Computed values

- cubic BaO3Zr (Pm-3m), (110) face, cubic perovskite structure, 17.8 Å slab, relaxed in the 1×1 cell, a cut that shares one atomic plane's atoms between the two sides, with O outermost on both sides, for the outermost O atom: r²SCAN out-of-plane displacement Δz from the bulk site (positive outward) -0.46 Å, in-plane displacement from the bulk position 0.29 Å, net Bader charge -1.32 e, nearest O–Zr separation 1.92 Å
- Rh (Fm-3m), kink in the step along [011] on the (100) surface, unreconstructed, from the vicinal (29 -5 3) surface with kinks 10.7 Å apart and terraces 9.7 Å wide, mean over the Rh atoms with 8 neighbours within 3.20 Å: PBEsol outward relaxation perpendicular to the vicinal surface relative to the bulk-terminated position -0.08 Å, mean bond-length relaxation (d − d_bulk)/d_bulk -1.3 %, centre of the occupied d band (εd − EF) -2.43 eV
- cubic CoSi (P2_13), (110) face, B20 structure, 15.5 Å slab, relaxed in the 1×1 cell, cut between atomic planes 0.39 Å apart, with Si outermost on both sides, for the Si atom 0.56 Å below the outermost atom: r²SCAN (remark: r2SCAN probably overstates the clean faces' magnetism) out-of-plane displacement Δz from the bulk site (positive outward) -0.01 Å, in-plane displacement from the bulk position 0.07 Å, net Bader charge 0.31 e, nearest Si–Co separation 2.245 Å, local magnetic moment 0.02 μB
- hexagonal Y (P6_3/mmc), (10-11) face, 16.7 Å slab model cut between planes separated by 2.32 Å, positions optimized in a (1×1) cell, yttrium site 0.40 Å deeper than the outermost atom: r²SCAN (remark: a lower, probably false magnetic state was set aside) out-of-plane displacement Δz from the bulk site (positive outward) -0.08 Å, in-plane displacement from the bulk position 0.05 Å, nearest-neighbour Y-Y distance 3.485 Å
- hexagonal Co (P6_3/mmc), kink in the densely packed steps, which alternate between type A and type B, on the (0001) facet, vicinal model: unreconstructed (-1 3 -2 18), interkink distance = 6.1 Å, terrace width = 7.7 Å, A and B steps averaged, Co site average for coordination 10 within 2.92 Å: PBEsol outward relaxation perpendicular to the vicinal surface relative to the bulk-terminated position 0.04 Å, mean bond-length relaxation (d − d_bulk)/d_bulk -0.2 %, centre of the occupied d band (εd − EF) -2.09 eV, local magnetic moment 1.65 μB
- cubic CV (Fm-3m), (100) face, 16.6 Å thick slab, relaxed (1×1) surface cell, cleaved between planes 2.07 Å apart, both surfaces terminated by V and C, V atom 2.17 Å below the topmost atom: r²SCAN out-of-plane displacement Δz from the bulk site (positive outward) -0.06 Å, in-plane displacement from the bulk position 0.00 Å, net Bader charge 1.57 e, nearest V–C separation 2.024 Å
- Ti2AlC (P63/mmc), (10-10) surface, MAX-phase structure, 15.9 Å slab, relaxed in the 1×1 cell, a corrugated cut whose sides interlock by 0.88 Å, with Al outermost on both sides, for the Ti atom 2.25 Å below the outermost atom: r²SCAN (remark: r2SCAN probably overstates the clean faces' magnetism) out-of-plane displacement Δz from the bulk site (positive outward) -0.02 Å, in-plane displacement from the bulk position 0.00 Å, net Bader charge 1.48 e, nearest Ti–C separation 2.084 Å
- hexagonal CrSi2 (P6_222), (0001) face, C40 phase, slab thickness 18.9 Å, relaxed with 1×1 periodicity, interlayer distance at the cut 2.10 Å, Cr and Si exposed on each side, for the highest-lying surface Si: r²SCAN out-of-plane displacement Δz from the bulk site (positive outward) 0.07 Å, in-plane displacement from the bulk position 0.05 Å, net Bader charge -0.20 e, nearest-neighbour Si-Si distance 2.423 Å, local magnetic moment 0.06 μB
- hexagonal AlNTi2 (P6_3/mmc), (0001) face, MAX-phase structure, 27.2 Å slab, relaxed in the 1×1 cell, cut between atomic planes 2.24 Å apart, with Ti outermost on one side and Al on the other, on the side cut with Al outermost, for the outermost Al atom: r²SCAN (remark: r2SCAN probably overstates the clean faces' magnetism) out-of-plane displacement Δz from the bulk site (positive outward) -0.01 Å, in-plane displacement from the bulk position 0.00 Å, net Bader charge -0.41 e, nearest Al–Ti separation 2.808 Å, local magnetic moment 0.00 μB
- cubic NTi (Fm-3m), step kink (step edge ∥ [010]) on the (100) surface, kink on the unreconstructed (13 -1 3) vicinal surface (kink–kink distance 6.3 Å, terraces 9.1 Å wide), 0.5 N atoms in excess of bulk and terrace stoichiometry, mean over Ti with coordination number 5 within 2.53 Å: PBEsol outward relaxation perpendicular to the vicinal surface relative to the bulk-terminated position -0.14 Å, mean bond-length relaxation (d − d_bulk)/d_bulk -2.0 %, centre of the occupied d band (εd − EF) -3.61 eV
- cubic F2Sr (Fm-3m), (211) face, fluorite, relaxed 1×1 slab, thickness 15.4 Å, interlayer spacing at the cut 1.18 Å, mixed Sr–F termination on both faces, F at a depth of 1.05 Å from the outermost atom: r²SCAN (remark: the clean faces are a reconstruction, which may need heat to form) out-of-plane displacement Δz from the bulk site (positive outward) -0.03 Å, in-plane displacement from the bulk position 0.15 Å, net Bader charge -0.86 e, nearest F–Sr separation 2.423 Å